DFT results

Ba2OsO5(OH) (space group Cm) was studied in HSE, where its largest sphere-integrated Os moment magnitude equals 0.38 μB and its largest sphere-integrated O moment magnitude equals 0.11 μB.